{"compound": "missing oxygen atom in amorphous In-Ga oxide with an In-to-Ga atomic ratio of 1:5", "system": "simulation cell of 180 atoms, sample ID 1", "method": "HISS", "remark": "a learned potential made the glass; not checked against measurements", "long-range migration barrier from the deepest site (charge +2) [eV]": 1.70}
{"compound": "the reaction CHCCHCHCC* + O* → CCCHCHCC* + OH* on Mo(111)", "method": "r²SCAN+rVV10//rev-vdW-DF2", "remark": "the same calculation in rev-vdW-DF2 missed its lab check", "activation barrier from the separately adsorbed reactants [eV]": 1.28}
{"compound": "polar Pca2₁ phase of HfO2 with 6.25 cat.% Ce", "system": "(111) film, in-plane biaxial strain 0%, a single quasi-random Hf30Ce2O64 configuration", "method": "r²SCAN", "remark": "not checked against measurements", "mean static permittivity (at fixed strain)": 22.9, "static permittivity normal to the film (at fixed strain)": 23.1, "mean optical permittivity": 4.86, "static permittivity along the long axis a (at fixed strain)": 20.2, "static permittivity along b (at fixed strain)": 24.9, "static permittivity along the polar axis c (at fixed strain)": 23.6}
{"compound": "AlH(CH3)* fragmentation step giving AlH* + CH3* on a CoAl(110) slab with an Al/Co mixed termination", "method": "rev-vdW-DF2", "remark": "this method missed its lab check", "activation barrier from the adsorbed reactant [eV]": 1.64}
{"compound": "WC", "space_group": "P-6m2", "system": "free-standing 1.54 nm diameter [2-1-10] nanowire, 52 atoms per repeat, as W26C26", "method": "PBEsol on rescaled r²SCAN geometries", "remark": "this method missed its lab check on elements' work functions", "work function [eV]": 4.78}
{"compound": "Ge-Sn bond oxidation in GeSn (modeled as a GeF3-SnH3 cluster) by peracetic acid (PAA) in aqueous solution", "system": "1 M etchant, +3 explicit H2O, multi-step oxidation", "method": "ωB97M-V/SMD//B3LYP-D4", "remark": "this method missed its lab check", "Gibbs energy of the fourth transition state relative to the separated reactants (Sn-O forms and Sn-O breaks, 25 °C) [kJ/mol]": 18.2, "Gibbs energy of the fourth intermediate relative to the separated reactants (with the bond broken and nothing in its place, 25 °C) [kJ/mol]": 15.1, "Gibbs energy of the fifth transition state relative to the separated reactants (Ge-O forms and O-O breaks, 25 °C) [kJ/mol]": 79.8, "Gibbs energy of the product complex relative to the separated reactants (25 °C) [kJ/mol]": -371.1}
{"compound": "SiO2 on 4H-SiC(0001) and (000-1) (model 3)", "system": "Si atom (bonded to 1 O at 1.66 Å and 3 C at 1.88 to 1.90 Å; 0.6 Å into the 4H-SiC from the interface at the Si face (0001) of 4H-SiC) in a stack", "method": "PBEsol ΔSCF on HSE06 geometries", "remark": "atoms' shifts narrowly missed their lab check; one small model of the interface; the frozen core made Si's shifts 12% too large in test molecules", "core-level Si 2p binding-energy shift (relative to the mean line inside the 4H-SiC) [eV]": 0.59, "initial-state part of the Si 2p shift (relative to the mean line inside the 4H-SiC) [eV]": 0.28, "final-state (screening) part of the Si 2p shift (relative to the mean line inside the 4H-SiC) [eV]": 0.31}
{"compound": "isolated Ne⁰–Au⁰ atom pair", "system": "lowest electronic state found, relative to the separated-atom limit", "method": "scalar-relativistic ωB97M-V", "remark": "not checked against measurements", "interaction energy (0.25 Å apart) [eV]": 7582.5, "interaction energy (0.3 Å apart) [eV]": 4856.5, "interaction energy (0.35 Å apart) [eV]": 3261.3, "interaction energy (0.4 Å apart) [eV]": 2280.0, "interaction energy (0.45 Å apart) [eV]": 1636.4, "interaction energy (0.5 Å apart) [eV]": 1193.1}
{"compound": "H at an interstitial site in a-Ga2O3", "system": "N = 180 atoms, sample 2, EF − E_CBM = 0, with respect to ½H2", "method": "HSE06 (relaxed in HSE06)", "remark": "a learned potential made the glass; not checked against measurements", "formation energy at the most stable site (charge +1) [eV]": -0.01, "formation energy at the most stable site (charge -1, counting only the hydride at -1) [eV]": -0.27}
{"compound": "freestanding (001)-oriented HfO2 thin film 6 cation layers thick, cut from the ferroelectric orthorhombic Pca2_1 phase", "system": "polar axis c, 1×2 cell, with 2 × (OH⁻ added on the positive face and H⁺ added on the negative face), doped with 1 La for Hf and 1 F for O per 52 Å² cell, dopants in the outermost cation layer at the polarization's positive face", "method": "LDA on r²SCAN+rVV10 geometries", "remark": "the same calculation in r2SCAN+rVV10 missed its lab check", "segregation energy from the film's middle (negative if favorable) [eV per La]": -1.194}
{"compound": "Sb substitutional at the W site of freestanding single-layer 2H-WSe2", "method": "rev-vdW-DF2", "remark": "not checked against measurements", "formation energy when neutral (from solid Sb and bcc W) [eV]": 4.47}
{"compound": "Nb", "space_group": "Im-3m, cubic", "system": "freestanding 2.97-nm-thick (111)-oriented thin film, 31-layer slab at 300 K, current in the [10-1] direction", "method": "PBEsol + non-self-consistent spin-orbit coupling on rescaled r²SCAN geometries", "remark": "not checked against measurements; a slightly lower magnetic state may exist", "ballistic conductance per width (Fermi level shifted by -0.2 eV) [G₀/nm]": 35.2, "ballistic conductance per width (Fermi level shifted by -0.1 eV) [G₀/nm]": 30.5, "ballistic conductance per width (Fermi level shifted by +0.1 eV) [G₀/nm]": 26.6, "ballistic conductance per width (Fermi level shifted by +0.2 eV) [G₀/nm]": 26.5}